Computed values

DFT-LDA predicts that In3Ga2AlN6 (space group P3m1) has a calculated widest DOS gap near the Fermi level E_F of 0.231 eV and a calculated E_gap (HOMO-LUMO) of 0.231 eV.

DFT-LDA predicts that the (111) surface of Sr2CoH6 (space group Fm-3m) (17.2 Å film) has a work function Φ of 1.1 eV.

DFT (PBEsol) gives SrCd3F8 (space group Pm-3m) a volume per atom of 14 A^3/atom.

PBE+D3(BJ) gives a two-dimensional crystal of InS (indium monosulfide) (space group P-6m2) (1 layer) a CBM depth below vacuum of 4.5 eV.

r2SCAN+D3(BJ) predicts that PdHf2 (space group Fm-3m) has a density of states within about 0.4 eV of the Fermi energy of 1.209 states/eV per atom.

r2SCAN meta-GGA gives a neutral Ga vacancy (next to 4 N) in Ga2NP (space group P3m1) (32-atom cell) a mean outward relaxation of the nearest neighbours around the defect of 0.228 angstrom and a largest host-atom relaxation distance of 0.256 angstrom.

DFT (PBE) predicts that the (110) surface of K2TlIn (space group F-43m) (5.8 Å film) has an average nearest-neighbor distance ⟨d_NN⟩ of 3.202 angstrom, a film thickness measured between the outermost atomic centers of 4.548 angstrom and a separation of the closest pair of atoms of 2.920 angstrom.

DFT (PBE) gives SnSiO4 (space group Pmn2_1) an a-axis length of 2.986 angstrom, a lattice parameter b of 9.184 angstrom, a lattice parameter c of 4.473 angstrom, a mass per unit volume of 5.707 g cm⁻³, an average nearest-neighbor distance ⟨d_NN⟩ of 1.874 angstrom and a separation of the closest pair of atoms of 1.785 angstrom.

DFT (PBEsol) gives GaAl3As2SbP (space group Pm) a Vickers hardness H_V from an empirical formula of 5.786 GPa, a polycrystalline longitudinal elastic wave velocity v_l of 5.500 km/s, a polycrystalline shear wave velocity of 3.103 km/s and an elastic Debye temperature θ_D of 358.1 K.

DFT (PBEsol) gives AuIn2Sb2 (space group P2/c) a lowest optical-branch frequency at the BZ center (negative for an imaginary mode) of 16.26 cm⁻¹.

r2SCAN meta-GGA predicts that Na6SO5 (space group P3) (remark: doubtful) has a hole conductivity effective mass (directional harmonic mean) of 2.599 m₀.

DFT-LDA gives substitutional gallium on the zinc site (Ga_Zn) (site 1 of 2) in MgZn2O3 (space group P3m1) (1 in 8) (remark: doubtful: it includes the strain energy of another functional's geometry) a substitutional energy of 0.0 eV.

r2SCAN+D3(BJ) predicts that Zn3SiSe (space group P3m1) has a volume per atom of 20 A^3/atom.

MACE-MPA-0 (machine-learned potential) predicts that the (001) surface of PdSe2 (space group Pa-3) (12.4 Å film) has a surface energy per unit area of 0.2 J/m2.

PET-OMAD-S (machine-learned potential) gives the (010) surface of PbTe (space group P63/mmc) (15.5 Å film) a surface energy per unit area of 0.3 J/m2.

DFT (PBEsol) gives substitutional boron on the silicon site (B_Si) (site 2 of 2) in SnSi2Ge3 (space group P3m1) (1 in 8) a density of states within about 0.4 eV of the Fermi energy of 0.098 states/eV per atom.